Simulation summary

Calculations on SrO2 (space group Immm) with PBEsol yield a lowest zone-centre optic mode frequency (negative when imaginary) of 183.5 cm-1.
Calculations on AlIn₅N₅As (space group P3m1) with PBEsol yield a lowest zone-centre optic mode frequency (negative when imaginary) of 23.97 cm-1.
With PBEsol, we obtain for LiBa₂O₃ (space group Immm) a lowest zone-centre optic mode frequency (negative when imaginary) of 56.20 cm-1.
Calculations on TiHf₂Se₄Te₂ (space group P3m1) (shear strain of +4.5% between the [11-20] and [0001] directions) with r²SCAN+D3(BJ) yield a lowest zone-centre optic mode frequency (negative when imaginary) of 12.78 cm-1.
Calculations on ordered BeZn₁.₅Cd₀.₅SeTe₂ (space group C2) with PBEsol yield a lowest zone-centre optic mode frequency (negative when imaginary) of 43.77 cm-1.
Calculations on Mo2Ag2Cu (space group I4mm) (+2.4% uniaxial strain along [001], other dimensions held) with EAM (force field) (remark: doubtful: it relaxed to a cell whose proportions differ from the given one's by over 8%) yield a lowest zone-centre optic mode frequency (negative when imaginary) of 65.71 cm-1.
Calculations on TiVCN (space group R3m) (P = 7.5 GPa) with PET-OMat-S (machine-learned potential) yield a lowest zone-centre optic mode frequency (negative when imaginary) of 171.8 cm-1.
With r²SCAN+D3(BJ), we obtain for AgAsCO (space group P2₁/m) a lowest zone-centre optic mode frequency (negative when imaginary) of 24.25 cm-1.
With PET-OMat-S (machine-learned potential), we obtain for SnMgN₂ (space group R3m) a lowest zone-centre optic mode frequency (negative when imaginary) of 126.2 cm-1, an average κL at 300 K of 53.18 W/m-K, a lattice thermal conductivity perpendicular to the c axis at 300 K of 62.51 W/m-K, a lattice contribution to the c-axis thermal conductivity at 300 K of 34.52 W/m-K and a κl,avg (300 K, no isotope scattering) of 62.77 W/m-K.
Calculations on Ni₂Pt₂Cr (space group C2/m) (keeping the WPt₂Ni₂ lattice) with r2SCAN yield a lowest zone-centre optic mode frequency (negative when imaginary) of 113.2 cm-1.
With MACE-MPA-0 (machine-learned potential), we obtain for Cs₃ClBr₂ (space group P-3m1) a lowest zone-centre optic mode frequency (negative when imaginary) of 34.91 cm-1.
Calculations on Zr₃HfSc (space group Cm) ((001) plane strained biaxially by +0.8%) with PET-OMat-S (machine-learned potential) yield a lowest zone-centre optic mode frequency (negative when imaginary) of 86.07 cm-1.
With HSE06, we obtain for LaRh2Zn3 (space group P6/mmm) (+1% uniaxial strain along [1-100]) a lowest zone-centre optic mode frequency (negative when imaginary) of 86.62 cm-1.
Calculations on rutile-type ZrO₂ (space group P4₂/mnm) (P = 2 GPa) with rigid-ion Morse (force field) yield a lowest zone-centre optic mode frequency (negative when imaginary) of 137.3 cm-1.
With r2SCAN, we obtain for ordered Mg₀.₅Cd₀.₅Sc₄Zr (space group I4/mmm) a lowest zone-centre optic mode frequency (negative when imaginary) of 71.98 cm-1.
With PBEsol, we obtain for Cd₃Pb₂SSe₄ (space group Imm2) a lowest zone-centre optic mode frequency (negative when imaginary) of 28.17 cm-1.